{"formula": "Rh2La6C", "sg": "#14", "xc": "r2SCAN meta-GGA", "electrons per atom (filled shells, C 2p)": 3.1, "band centre from the Fermi level (filled shells, C 2p) [eV]": -1.94}
{"formula": "Ce5PrN6", "sg": "C2/m", "xc": "r2SCAN meta-GGA", "electrons per atom (filled shells, N 2p)": 3.9, "band centre from the Fermi level (filled shells, N 2p) [eV]": -2.83}
{"formula": "CsCl-type PdLi", "sg": "#221", "xc": "r2SCAN meta-GGA", "electrons per atom (filled shells, Pd 4d)": 9.6, "band centre from the Fermi level (filled shells, Pd 4d) [eV]": -2.24}
{"formula": "Au6Ca5Si4", "sg": "#8", "xc": "r2SCAN meta-GGA", "electrons per atom (filled shells, Au 5d)": 9.7, "band centre from the Fermi level (filled shells, Au 5d) [eV]": -5.12, "electrons per atom (filled shells, Si 3p)": 3.5, "band centre from the Fermi level (filled shells, Si 3p) [eV]": -3.24}